Calculated properties

- α-cristobalite SiO<sub>2</sub>(101) surface with 4.9 single silanol groups per nm², band of the O-H stretch of weakly hydrogen-bonded OH bonded to Si (one mode per cell) at the reacting site before the step O-H* + SiH2I2 → O-SiH2I* + HI, 1.6 nm² surface cell: rev-vdW-DF2 (remark: not checked against measurements) IR intensity per cell with the field normal to the surface 17 km/mol
- hydroxylated α-Al<sub>2</sub>O<sub>3</sub>(0001) surface with 15.3 bridging OH groups per nm², band of the bend of OH bonded to two Al (2 modes per cell) at the reacting site after the step O-H* + SiH2Cl2 → O-SiH2Cl* + HCl, 1.4 nm² surface cell: GGA-PBEsol (remark: not checked against measurements; the product may have lower forms; less sure, as it couples to atoms that were held) IR intensity per cell with the field normal to the surface 26 km/mol
- Si(100)-(2×1), with one H on each dimer atom, band of the twist of CH2 bonded to C and N (one mode per cell) at the reacting site after the step Si-H* + Hf(NEtMe)4 → Si-NEtMe* + HfH(NEtMe)3, 1.2 nm² cell: GGA-PBEsol (remark: not checked against measurements; the product may have lower forms; rough, from few k-points) infrared band strength per cell, summed over the two in-plane axes 13 km/mol
- hydroxylated (-111)-oriented monoclinic HfO<sub>2</sub> surface with 2.3 × 10¹⁴ terminal and 2.3 × 10¹⁴ bridging OH per cm², band of the symmetric C-H stretch of CH2 bonded to C and S (one mode per cell) at the reacting site after the step OH* + EtSH → SEt* + H2O, 1.3 nm² surface cell: GGA-PBEsol (remark: not checked against measurements; the product may have lower forms) IR intensity per cell with the field normal to the surface 2.8 km/mol
- β-Si3N4(0001) with 6.0 NH2 and 6.0 NH per nm², band of the symmetric Si-N stretch of NH bonded to two Si (mixed with the rock of CH3 bonded to Si; symmetric Si-C stretch of CH3 bonded to Si; one mode per cell) at the reacting site after the step N-H* + SiMe2(NMe2)2 → N-SiMe2(NMe2)* + HNMe2, 1.5 nm² cell: GGA-PBEsol (remark: not checked against measurements; the product may have lower forms; less sure, as it couples to atoms that were held; rough, from few k-points) infrared band strength per cell, summed over the two in-plane axes 26 km/mol
- Ir(111), with a quarter layer of O in fcc hollows (2×2), band of the symmetric Ir-O stretch of O bonded to three Ir (4 modes per cell), 1.0 nm² surface cell: rev-vdW-DF2 (remark: not checked against measurements) IR intensity per cell with the field normal to the surface 13 km/mol